Simulation summary

Na₂CdTiSe₄(010) surface (space group Pc) by r2SCAN+rVV10 -> ionization energy 5.54 eV
TlSbTeO₆ (space group P3̄1c) by r2SCAN -> energy of formation -1.23 eV/atom
Tl2InTi15O12Te6 (space group Amm2) by r2SCAN -> volume 17.2 Å³/atom
CsSiCl₂F₃(011̄8) surface (space group R3) by r2SCAN+rVV10 -> surface energy 0.14 J/m2
KNa₇ (space group Fm3̄m) by r2SCAN -> net moment 0.00 μB/atom
Cu₂MgSiTe₄ (space group I4̄) by r2SCAN+rVV10 -> volume 27.4 Å³/atom
SrLa₃Sb₄ (space group Cmmm) by r2SCAN+rVV10 -> energy of formation -1.36 eV/atom
Ca₂PtTiSi₂O₁₀ (space group Pc) by r2SCAN -> energy of formation -2.78 eV/atom
LaCrSi₂(170) surface (space group Cmcm) by r2SCAN -> surface energy 1.33 J/m2
Mn3Pd (space group Pm-3n) by r2SCAN -> net moment 0.00 μB/atom
boron nitride (BN) (space group P6₃/mmc) by r2SCAN -> mean electron mass 0.59 m_e
Hf₄ZnPb₂ (space group I4/mmm) by r2SCAN+rVV10 -> energy of formation -0.09 eV/atom
In₁₇RuWMo₂O₃₆ (space group P1) by r2SCAN -> net moment 0.09 μB/atom
Pd₄Pt₄Bi(211) surface (space group I4/mmm) by r2SCAN -> surface energy 1.52 J/m2
In3AlAs4 (space group P-43m) by HSE06+D3 -> net moment 0.00 μB/atom
iridium disulphide (IrS₂) (space group P1̄), (001) face, slab: large by r2SCAN -> adsorption energy of H by r2SCAN -0.31 eV, adsorption energy of CO by r2SCAN -0.05 eV, adsorption energy of H less that of CO by r2SCAN -0.26 eV
ZnBeTe₂ (space group I4̄2d) by r2SCAN+rVV10 -> volume 25.1 Å³/atom
La₅Se₄S₄ (space group I4̄) by r2SCAN+rVV10 -> energy of formation -2.28 eV/atom
BaIrSi (space group P4/nmm) by r2SCAN -> density 7.00 g/cm³, energy above competing phases -33 meV/atom, cohesive energy 5.45 eV/atom, states at Fermi level 0.45 per eV per atom
pyrochlore Y2Ge2O7 (space group Fd-3m) by r2SCAN, without spin-orbit coupling, over all directions -> mean electron mass 0.35 m_e
MgPt₃TlSb (space group P6₃/mmc) by r2SCAN+rVV10 -> density 12.78 g/cm³, energy above competing phases 87 meV/atom, cohesive energy 4.66 eV/atom, states at Fermi level 0.32 per eV per atom
sodium aluminum dioxide (NaAlO₂) (space group P4₁2₁2), (100) face by r2SCAN -> surface energy 1.35 J/m2
Na3AgMg4(PO4)4·4H2O (space group P1) by r2SCAN -> hole self-trapping energy 1.35 eV, depth of the self-trapped hole's level 2.82 eV
ZrNb₂N₃(101̄0) surface (space group P6₃/mmc) by r2SCAN (remark: on (10−10), next to Nb) -> barrier to splitting adsorbed N2 in r2SCAN 0.90 eV, energy of N2's fragments side by side in r2SCAN -1.95 eV
MgCu₃Zn₃ (space group I4̄3m) by r2SCAN -> density 6.99 g/cm³, cohesive energy 2.58 eV/atom, states at Fermi level 0.241 per eV per atom
Ti₁₃Se₁₂S₁₄ (space group P3̄m1) by r2SCAN+rVV10 -> bulk modulus 40 GPa
CoGe₄O₁₀ (space group P4₂/mnm) by r2SCAN+U -> largest atomic moment 0.88 μB, magnetisation 0.00 T, lead of parallel spins over the best other order -4 meV per magnetic atom
HfZr₃C₂ (space group P3̄m1) by r2SCAN -> volume 17.1 Å³/atom
BaTiN₂(010) surface (space group Cmce) by r2SCAN -> surface energy 0.50 J/m2
Y₄PoTe₅ (space group Pmc2₁) by r2SCAN+rVV10 -> volume 30.5 Å³/atom
ZnBeAsN3 (space group Cc) by HSE06 -> calculated band gap 4.36 eV
YSc₂Rh (space group Pnma) by r2SCAN -> shear modulus 19 GPa, Young's modulus 51 GPa